Relaxed structures from a DFT study of interstitial Cu at the perfect screw dislocation in CdTe (F-43m)

They can include metastable forms and reference structures, such as a clean host or a free molecule. Learned potentials proposed many of the starting structures, and made any amorphous part.

The defect in the dipole's cell (Cd288CuTe288, charge +3, net moment 0.9 μB), relaxed in r2SCAN:
577
Lattice="24.4714 -22.6404 2.3182 23.7863 22.6404 -2.3204 0 0 18.5481" pbc="T T T"
Te 14.294 10.764 -1.084
Cd 33.039 11.874 -0.881
Cd 30.339 8.107 -0.809
Cd 16.988 11.606 -0.807
Te 17.028 14.438 -0.763
Te 27.679 7.121 -0.675
Cd 22.313 7.963 -0.657
Te 30.357 10.937 -0.716
Te 22.331 10.802 -0.635
Cd 24.994 11.784 -0.61
Cd 19.65 15.459 -0.469
Cd 27.649 15.606 -0.499
Te 24.986 14.622 -0.439
Te 19.644 18.308 -0.157
Te 27.573 18.434 -0.195
Cd 22.287 19.357 -0.115
Te 2.282 -0.455 0.261
Cd 4.941 0.523 0.3
Cd 45.171 0.449 0.37
Cd 14.443 -3.311 0.478
Te 42.512 -0.554 0.538
Te 10.288 -0.439 0.517
Te 4.902 3.347 0.563
Te 36.259 -4.256 0.749
Cd 39.766 4.226 0.828
Cd 7.568 4.29 0.755
Te 7.572 7.125 0.806
Cd 37.149 0.439 0.962
Te 39.746 7.058 1.007
Cd 36.119 -7.044 1.148
Te 37.089 3.274 1.083
Cd 10.259 8.002 1.08
Cd 12.948 11.714 1.209
Te 12.942 3.23 1.289
Cd 34.38 8.082 1.282
Cd 11.922 -6.951 1.424
Cd 12.91 0.397 1.402
Te 15.627 6.971 1.364
Te 34.375 10.915 1.417
Cd 15.631 4.134 1.532
Cd 31.657 4.374 1.503
Te 31.687 7.193 1.502
Te 18.338 10.706 1.518
Te 9.249 -7.929 1.63
Te 34.396 -0.248 1.589
Cd 18.313 7.872 1.555
Cd 26.325 8.035 1.647
Cd 29.002 11.85 1.617
Te 11.925 -4.116 1.737
Te 20.992 3.234 1.714
Te 29.014 3.368 1.708
Te 23.662 7.052 1.667
Te 26.338 10.87 1.704
Cd 20.988 11.708 1.687
Te 18.34 -0.58 1.834
Cd 23.651 4.219 1.76
Te 20.987 14.551 1.844
Te 28.997 14.683 1.803
Cd 34.134 -2.999 1.868
Cd 20.996 0.405 1.942
Cd 28.996 0.547 1.899
Cd 23.647 15.532 1.894
Cd 6.451 -3.225 1.999
Te 26.366 -0.466 1.999
Cd 26.225 19.372 2.149
Cd 38.436 -3.302 2.235
Te 23.555 18.369 2.204
Te 23.847 -4.274 2.437
Cd 26.485 -3.276 2.407
Te 31.757 -4.228 2.487
Cd 18.51 -3.361 2.5
Te 6.274 -0.437 2.604
Cd 0.938 0.493 2.598
Te 46.528 -0.49 2.667
Te 29.356 -7.98 2.842
Cd 23.959 -7.098 2.768
Te 15.859 -4.298 2.801
Cd 8.923 0.534 2.841
Te 21.347 -19.367 2.936
Cd 24.017 -18.398 2.855
Te 21.296 -8.057 2.854
Cd 41.118 0.393 2.882
Te 24.011 -15.566 2.981
Cd 26.682 -14.609 2.983
Te 26.688 -11.77 2.951
Cd 21.311 -10.891 2.992
Cd 29.359 -10.824 3.028
Cd 32.043 -7.079 2.955
Cd 18.641 -14.659 3.111
Cd 15.926 -7.116 3.117
Te 41.096 3.229 3.118
Te 8.916 3.356 3.085
Te 18.638 -11.826 3.165
Te 34.731 -11.794 3.243
Te 38.456 -0.617 3.227
Cd 38.407 8.028 3.349
Cd 35.748 4.257 3.427
Te 11.596 7.035 3.424
Cd 13.267 -10.792 3.53
Te 37.433 -8.087 3.467
Te 14.289 10.756 3.549
Cd 11.594 4.193 3.577
Te 35.729 7.092 3.562
Te 13.257 -7.955 3.7
Cd 14.283 7.918 3.663
Cd 40.143 -7.337 3.846
Te 14.292 -0.665 3.841
Te 33.034 3.455 3.798
Cd 30.334 8.109 3.833
Cd 16.991 11.573 3.835
Cd 33.037 11.874 3.756
Cd 32.958 0.656 3.902
Te 16.964 3.178 3.875
Te 19.648 6.979 3.899
Te 30.355 10.939 3.924
Te 17.013 14.407 3.875
Cd 7.888 -7.011 3.975
Cd 19.632 4.142 4.021
Cd 27.658 4.293 4.026
Te 27.675 7.123 3.964
Cd 22.31 7.96 3.985
Te 22.326 10.799 4.01
Cd 24.99 11.78 4.031
Cd 16.941 0.334 4.112
Te 25.005 3.301 4.089
Cd 27.646 15.602 4.14
Te 40.171 -4.524 4.23
Cd 10.454 -3.175 4.181
Te 30.361 -0.406 4.226
Te 24.982 14.618 4.204
Cd 19.635 15.442 4.167
Te 7.808 -4.174 4.281
Te 22.363 -0.522 4.286
Cd 25.01 0.475 4.302
Cd 42.85 -3.264 4.403
Te 27.568 18.43 4.44
Cd 22.269 19.384 4.518
Te 19.501 18.301 4.58
Cd 22.503 -3.328 4.74
Te 19.857 -4.309 4.833
Te 27.819 -4.24 4.754
Cd 30.42 -3.19 4.773
Te 2.268 -0.46 4.901
Cd 4.931 0.518 4.939
Cd 45.153 0.459 5
Te 25.317 -8.023 5.099
Cd 27.982 -7.066 5.138
Cd 14.443 -3.312 5.116
Te 25.365 -19.323 5.165
Cd 28.034 -18.356 5.203
Cd 19.944 -7.13 5.17
Te 42.486 -0.558 5.173
Te 10.288 -0.438 5.156
Te 4.896 3.343 5.201
Cd 19.982 -18.439 5.265
Te 28.036 -15.521 5.304
Cd 22.654 -14.653 5.305
Te 22.66 -11.816 5.308
Cd 25.329 -10.86 5.263
Te 33.477 -7.935 5.308
Te 19.981 -15.606 5.417
Cd 30.709 -14.568 5.431
Te 30.732 -11.725 5.359
Te 17.278 -8.061 5.426
Cd 7.564 4.289 5.392
Te 7.57 7.124 5.444
Cd 17.288 -10.893 5.495
Cd 33.418 -10.794 5.531
Te 36.56 -4.217 5.519
Cd 39.76 4.21 5.462
Cd 37.092 0.414 5.613
Te 39.743 7.043 5.642
Te 37.082 3.256 5.712
Cd 10.257 8.003 5.717
Te 14.605 -11.777 5.818
Cd 36.164 -7.009 5.77
Cd 12.952 11.7 5.849
Te 12.944 3.233 5.928
Cd 34.385 8.069 5.896
Cd 12.911 0.399 6.04
Te 15.626 6.979 6.004
Te 34.376 10.904 6.046
Cd 11.922 -6.951 6.061
Cd 31.665 4.363 6.13
Te 31.692 7.182 6.133
Te 34.361 -0.307 6.181
Cd 15.631 4.142 6.17
Cd 18.304 7.905 6.209
Te 18.316 10.742 6.196
Te 9.249 -7.929 6.268
Cd 34.209 -3.083 6.347
Te 29.017 3.368 6.343
Te 23.663 7.053 6.308
Cd 26.324 8.036 6.289
Te 26.337 10.871 6.344
Cd 20.98 11.712 6.328
Cd 29.001 11.851 6.257
Cu 41.395 -4.418 6.395
Te 11.925 -4.117 6.373
Te 20.993 3.234 6.355
Cd 23.652 4.22 6.402
Te 28.996 14.684 6.441
Te 18.341 -0.579 6.473
Cd 28.998 0.549 6.528
Te 20.97 14.554 6.488
Cd 23.632 15.539 6.528
Cd 6.446 -3.225 6.635
Te 26.368 -0.466 6.635
Cd 20.996 0.405 6.582
Te 23.523 18.373 6.828
Cd 26.196 19.363 6.774
Cd 26.48 -3.275 7.049
Te 23.844 -4.276 7.077
Te 31.819 -4.231 7.09
Cd 18.509 -3.361 7.139
Te 6.273 -0.437 7.239
Cd 0.918 0.481 7.238
Te 46.489 -0.485 7.307
Cd 23.958 -7.1 7.406
Te 15.858 -4.299 7.439
Cd 24.011 -18.402 7.493
Te 21.295 -8.061 7.492
Te 29.362 -7.982 7.474
Cd 8.922 0.537 7.477
Te 21.334 -19.363 7.571
Te 24.008 -15.57 7.618
Cd 26.679 -14.611 7.62
Te 26.69 -11.772 7.587
Cd 21.307 -10.895 7.629
Cd 32.048 -7.087 7.568
Cd 41.079 0.353 7.562
Cd 18.636 -14.668 7.75
Cd 29.362 -10.828 7.662
Te 8.918 3.36 7.721
Te 18.635 -11.834 7.803
Cd 15.925 -7.118 7.753
Te 41.08 3.203 7.755
Te 34.731 -11.79 7.88
Cd 37.775 -3.286 7.871
Te 38.355 -0.507 7.968
Cd 35.743 4.271 8.046
Cd 38.407 8.029 7.982
Te 37.449 -8.096 8.091
Te 11.601 7.047 8.061
Cd 13.265 -10.797 8.163
Cd 11.595 4.204 8.213
Te 35.726 7.104 8.189
Te 14.297 10.777 8.193
Te 13.257 -7.959 8.335
Cd 14.29 7.936 8.303
Te 33.041 3.431 8.42
Cd 33.04 11.868 8.386
Cd 40.143 -7.318 8.494
Te 14.294 -0.664 8.478
Cd 32.962 0.628 8.514
Te 16.964 3.181 8.512
Te 19.65 6.985 8.536
Cd 30.342 8.104 8.466
Cd 16.968 11.7 8.497
Cd 7.886 -7.011 8.611
Te 40.239 -4.479 8.621
Te 27.681 7.12 8.601
Cd 22.312 7.968 8.624
Te 22.325 10.806 8.648
Te 30.358 10.933 8.558
Te 16.956 14.542 8.584
Cd 16.942 0.337 8.749
Te 25.01 3.301 8.726
Cd 19.632 4.148 8.658
Cd 27.664 4.291 8.665
Cd 24.987 11.79 8.668
Cd 10.454 -3.174 8.816
Te 24.975 14.627 8.837
Cd 19.623 15.465 8.814
Cd 27.64 15.606 8.776
Te 7.808 -4.174 8.915
Te 22.369 -0.522 8.923
Te 30.364 -0.417 8.854
Cd 25.016 0.475 8.941
Te 27.563 18.435 9.063
Te 19.594 18.297 9.236
Cd 22.235 19.338 9.192
Te 27.845 -4.241 9.378
Cd 22.506 -3.328 9.381
Cd 42.703 -3.273 9.377
Cd 30.454 -3.201 9.383
Te 19.859 -4.308 9.471
Te 2.264 -0.467 9.533
Cd 4.926 0.515 9.572
Te 25.322 -8.023 9.734
Cd 45.151 0.453 9.68
Te 25.353 -19.334 9.803
Cd 28.024 -18.364 9.841
Cd 19.944 -7.129 9.807
Cd 27.988 -7.067 9.772
Cd 14.443 -3.311 9.752
Te 10.289 -0.437 9.79
Te 4.897 3.341 9.836
Cd 19.966 -18.453 9.909
Te 28.031 -15.529 9.94
Cd 22.649 -14.657 9.941
Te 22.66 -11.819 9.944
Cd 25.329 -10.861 9.899
Te 33.453 -7.947 9.944
Te 42.464 -0.508 9.856
Te 30.726 -11.731 9.997
Cd 7.564 4.29 10.028
Te 19.977 -15.617 10.054
Cd 30.704 -14.575 10.07
Cd 17.288 -10.891 10.131
Te 17.278 -8.059 10.063
Cd 39.773 4.231 10.101
Te 7.574 7.127 10.081
Cd 33.411 -10.808 10.174
Te 36.484 -4.278 10.294
Cd 37.072 0.568 10.304
Te 39.751 7.063 10.277
Cd 36.159 -7.147 10.408
Te 37.066 3.376 10.381
Cd 10.261 8.013 10.354
Te 14.605 -11.775 10.453
Cd 34.386 8.072 10.531
Cd 12.963 11.717 10.497
Te 12.945 3.238 10.562
Te 15.628 6.987 10.641
Cd 11.922 -6.953 10.696
Cd 12.911 0.404 10.675
Te 34.377 10.907 10.681
Te 34.356 -0.238 10.841
Cd 15.632 4.148 10.806
Cd 31.678 4.349 10.758
Te 31.697 7.172 10.766
Cd 18.301 7.928 10.835
Te 18.315 10.767 10.814
Te 9.25 -7.934 10.901
Te 23.667 7.054 10.942
Cd 26.329 8.038 10.923
Cd 29.005 11.851 10.89
Te 11.924 -4.117 11.007
Cd 34.166 -2.984 11.041
Te 20.997 3.233 10.987
Te 29.028 3.36 10.977
Cd 23.655 4.221 11.037
Te 26.34 10.873 10.976
Cd 20.982 11.727 10.968
Te 18.342 -0.578 11.108
Te 20.973 14.565 11.127
Te 28.997 14.685 11.073
Cd 20.999 0.404 11.217
Cd 29.013 0.541 11.167
Cd 23.632 15.554 11.168
Cd 6.442 -3.225 11.265
Te 26.38 -0.468 11.271
Cd 26.23 19.374 11.415
Te 23.573 18.382 11.482
Te 23.863 -4.273 11.71
Te 31.816 -4.231 11.727
Cd 26.504 -3.278 11.679
Cd 18.509 -3.359 11.776
Te 46.521 -0.498 11.949
Te 6.273 -0.437 11.873
Cd 0.929 0.487 11.875
Cd 23.964 -7.096 12.041
Cd 24.008 -18.401 12.133
Te 21.301 -8.055 12.127
Te 29.364 -7.977 12.111
Te 15.858 -4.298 12.075
Cd 8.921 0.537 12.111
Te 21.332 -19.364 12.211
Te 26.689 -11.771 12.223
Cd 32.053 -7.09 12.223
Cd 41.079 0.399 12.249
Te 24.007 -15.569 12.254
Cd 26.679 -14.61 12.256
Cd 21.314 -10.889 12.264
Cd 29.361 -10.824 12.3
Cd 18.645 -14.655 12.386
Te 18.64 -11.823 12.438
Cd 15.925 -7.116 12.389
Te 41.082 3.243 12.404
Te 8.919 3.359 12.356
Te 34.74 -11.779 12.522
Cd 37.893 -3.253 12.517
Te 38.352 -0.456 12.595
Cd 38.413 8.041 12.62
Cd 35.727 4.316 12.737
Te 11.602 7.047 12.697
Cd 13.266 -10.794 12.798
Te 37.465 -8.077 12.756
Cd 11.596 4.204 12.848
Te 35.723 7.142 12.843
Te 14.301 10.778 12.835
Cd 14.29 7.938 12.941
Te 13.257 -7.956 12.971
Cd 33.041 11.87 13.022
Te 14.293 -0.663 13.113
Te 16.965 3.181 13.146
Te 33.034 3.448 13.073
Cd 30.346 8.101 13.097
Cd 16.975 11.698 13.125
Cd 40.11 -7.115 13.225
Cd 7.888 -7.011 13.244
Cd 32.963 0.645 13.207
Te 19.652 6.982 13.153
Te 27.684 7.119 13.234
Te 30.359 10.932 13.192
Te 16.979 14.534 13.219
Cd 19.633 4.146 13.287
Cd 27.669 4.289 13.296
Cd 22.313 7.966 13.257
Te 22.332 10.804 13.279
Cd 24.993 11.788 13.302
Cd 10.455 -3.175 13.45
Cd 16.941 0.337 13.384
Te 25.014 3.299 13.36
Cd 19.63 15.505 13.45
Cd 27.647 15.606 13.41
Te 7.809 -4.174 13.544
Te 30.369 -0.417 13.502
Te 24.984 14.624 13.469
Te 22.373 -0.522 13.557
Cd 25.021 0.474 13.573
Te 27.587 18.435 13.704
Te 40.13 -4.338 13.828
Te 19.591 18.331 13.825
Cd 22.238 19.337 13.82
Cd 42.747 -3.293 13.863
Te 27.855 -4.237 14.018
Cd 22.511 -3.328 14.01
Cd 30.47 -3.201 14.034
Te 19.863 -4.306 14.104
Te 2.28 -0.457 14.17
Cd 4.938 0.522 14.21
Cd 45.172 0.461 14.299
Te 25.361 -19.328 14.438
Te 25.324 -8.019 14.371
Cd 19.948 -7.126 14.443
Cd 27.99 -7.062 14.41
Cd 14.442 -3.31 14.389
Te 10.288 -0.437 14.425
Cd 28.029 -18.36 14.476
Cd 25.332 -10.857 14.536
Te 42.507 -0.524 14.48
Te 4.902 3.347 14.472
Cd 19.975 -18.44 14.553
Te 28.032 -15.525 14.576
Cd 22.655 -14.651 14.579
Te 22.663 -11.813 14.58
Te 30.723 -11.732 14.634
Te 33.439 -7.952 14.594
Te 19.982 -15.605 14.691
Cd 30.705 -14.574 14.706
Te 17.281 -8.053 14.699
Cd 7.569 4.292 14.665
Te 7.576 7.127 14.717
Cd 17.292 -10.885 14.768
Cd 33.407 -10.81 14.815
Cd 39.775 4.252 14.753
Te 36.361 -4.259 14.854
Te 39.752 7.081 14.919
Cd 36.134 -7.106 15.047
Cd 37.117 0.564 14.984
Te 37.076 3.375 15.034
Cd 10.262 8.011 14.991
Te 14.608 -11.764 15.09
Cd 12.959 11.735 15.128
Te 12.944 3.235 15.198
Cd 34.38 8.088 15.188
Cd 11.921 -6.951 15.333
Cd 12.91 0.401 15.31
Te 15.629 6.979 15.276
Te 34.375 10.921 15.325
Cd 15.632 4.141 15.442
Cd 31.668 4.363 15.406
Te 31.693 7.184 15.408
Te 18.335 10.733 15.424
Te 9.249 -7.932 15.538
Te 34.379 -0.2 15.522
Cd 18.309 7.898 15.462
Cd 29.006 11.85 15.525
Te 11.922 -4.116 15.645
Te 20.997 3.231 15.618
Te 29.022 3.363 15.616
Te 23.668 7.052 15.576
Cd 26.33 8.036 15.556
Te 26.342 10.871 15.612
Cd 20.989 11.726 15.597
Te 18.342 -0.579 15.743
Cd 23.655 4.219 15.67
Te 20.991 14.564 15.747
Te 28.998 14.684 15.711
Cd 34.182 -2.935 15.849
Cd 20.999 0.403 15.85
Cd 29.012 0.543 15.812
Cd 23.649 15.551 15.801
Cd 6.462 -3.223 15.903
Te 26.377 -0.466 15.909
Cd 26.249 19.379 16.047
Te 23.594 18.381 16.105
Te 23.857 -4.272 16.344
Cd 38.697 -3.448 16.293
Cd 26.496 -3.277 16.309
Te 31.809 -4.218 16.393
Cd 18.511 -3.36 16.41
Te 6.278 -0.435 16.512
Cd 0.938 0.489 16.51
Te 46.534 -0.496 16.579
Cd 23.965 -7.095 16.678
Te 15.859 -4.296 16.711
Cd 8.926 0.537 16.75
Te 21.346 -19.356 16.847
Cd 24.018 -18.394 16.768
Te 21.301 -8.053 16.764
Te 29.361 -7.972 16.751
Cd 41.09 0.404 16.843
Te 24.012 -15.563 16.891
Cd 26.683 -14.605 16.893
Te 26.69 -11.767 16.861
Cd 21.316 -10.886 16.902
Cd 29.361 -10.818 16.937
Cd 32.049 -7.078 16.876
Cd 18.65 -14.649 17.024
Cd 15.927 -7.114 17.026
Te 41.101 3.243 17.036
Te 8.919 3.358 16.994
Te 18.642 -11.817 17.076
Te 38.452 -0.641 17.134
Te 34.74 -11.783 17.158
Te 11.599 7.039 17.334
Cd 38.411 8.044 17.264
Cd 13.268 -10.79 17.437
Te 37.44 -8.067 17.395
Cd 35.728 4.311 17.383
Cd 11.596 4.198 17.486
Te 35.724 7.136 17.488
Te 13.258 -7.952 17.609
Cd 14.286 7.926 17.575
Te 14.292 -0.665 17.749
Te 33.026 3.468 17.722
Cd 40.105 -7.16 17.842
Te 16.965 3.176 17.783
Te 19.655 6.97 17.789
Cd 7.889 -7.012 17.883
Cd 32.959 0.668 17.868
Cd 19.635 4.135 17.923
Cd 27.663 4.291 17.934
Cd 16.94 0.333 18.02
Te 25.009 3.3 17.998
Cd 10.455 -3.176 18.092
Te 30.365 -0.408 18.146
Te 7.809 -4.175 18.191
Te 22.367 -0.521 18.195
Cd 25.015 0.474 18.209
Te 40.102 -4.389 18.519
Cd 42.71 -3.336 18.452
Cd 22.509 -3.327 18.647
Te 19.861 -4.306 18.741
Te 27.827 -4.239 18.657
Cd 30.433 -3.196 18.673
Te 25.32 -8.02 19.01
Te 25.366 -19.325 19.075
Cd 28.033 -18.359 19.112
Cd 19.947 -7.127 19.08
Cd 27.986 -7.064 19.05
Cd 19.989 -18.436 19.186
Te 28.032 -15.525 19.213
Cd 22.658 -14.648 19.217
Te 22.663 -11.811 19.218
Cd 25.332 -10.857 19.174
Te 33.437 -7.961 19.232
Te 19.986 -15.602 19.329
Cd 30.705 -14.576 19.341
Te 30.718 -11.735 19.27
Te 17.28 -8.053 19.336
Cd 17.292 -10.885 19.406
Cd 33.402 -10.813 19.446
Te 14.608 -11.762 19.73
